Calculated properties

Compound  Space group  Case  Theory  Remark  Result
RhRu$_5$  P$\bar{6}$m2  neutral vacancy on the ruthenium sublattice (V$_\text{Ru}$) (site 1 of 3), 54-atom cell, Rh-rich  SevenNet-0 (machine-learned potential)  -  energy of formation 1.59 eV
(0001)-oriented AlCuW surface  P3$_1$12  10.6 Å film  DFT-PBEsol  -  near-Fermi-level density of states (DOS, window half-width ≈ 0.2 eV) 0.703 states/eV per atom
Ge6SSeTe4  Pm  neutral Se interstitial, 24-atom cell, from the pure elements  PET-OMAD-S (machine-learned potential)  -  energy of formation 1.01 eV
Ir$_9$HfSc$_2$  P4/mmm  neutral interstitial boron (B$_\text{i}$), 24-atom cell, from the pure elements  r2SCAN+D3(BJ)  -  energy of formation -1.66 eV
Cu$_3$AsS$_4$  P$\bar{4}$3m  phosphorus-on-copper substitution (P$_\text{Cu}$), 1 in 12  DFT-HSE06  doubtful: it includes the strain energy of another functional's geometry  substitutional energy 1.43 eV
Ni$_7$Mo  P$\bar{6}$m2  neutral vacancy on the nickel sublattice (V$_\text{Ni}$) (site 3 of 3), 24-atom cell, Mo-rich  DFT-HSE06  doubtful: it includes the strain energy of another functional's geometry  energy of formation 1.74 eV
RuTaBa$_2$O$_6$  Fm$\bar{3}$m  antimony-on-tantalum substitution (Sb$_\text{Ta}$), 1 in 4  DFT-HSE06  -  total magnetic moment per cell 4 μ_B; maximum atom-resolved spin moment 0.839 μ_B
InSbO3  R-3  sheet, 2 layers  MS0  -  conduction band minimum below the vacuum level 2.23 eV
Sc4In3AlN8  R3m  -  SCAN+rVV10  doubtful: it includes the strain energy of another functional's geometry  formation energy per atom -1.26 eV/atom
AgNiCa$_2$C  P4/mmm  -  DFT (LDA)  -  near-Fermi-level density of states (DOS, window half-width ≈ 0.4 eV) 0.398 states/eV per atom
(100)-oriented BaLi$_2$SiTe$_4$ surface  I$\bar{4}$2m  15.0 Å film  DFT-HSE06  -  computed lowest direct bandgap 1.795 eV
PbCuAsO$_4$  P$\bar{1}$  neutral oxygen self-interstitial (O$_\text{i}$), 28-atom cell  r2SCAN+rVV10  -  total magnetic moment per cell 2 μ_B; maximum atom-resolved spin moment 0.603 μ_B
AlTiBr$_5$Cl  P1  -  DFT-PBEsol  -  volume per atom 24.4 Å³ per atom
Cu$_4$Ag$_3$  R3  -  DFT (LDA)  -  near-Fermi-level density of states (DOS, window half-width ≈ 0.4 eV) 0.287 states/eV per atom
CuAgCdMg  F222  -  MS0  doubtful: it includes the strain energy of another functional's geometry  energy relative to the composition-weighted average of MgAg$_2$Cu and MgCd$_2$Cu in their I4/mmm forms -22.61 meV per atom
Pd$_3$ScMg$_2$  P4/mmm  neutral interstitial hydrogen (H$_\text{i}$), 24-atom cell, from the pure elements  DFT-r2SCAN  -  energy of formation -0.17 eV